Computed values

According to mTASK, orthorhombic AlGaS$_2$Se (Cmc2$_1$) (ε$_{biax}$ = -0.8% in the (010) plane) has a computed smallest direct gap of 3.859 eV.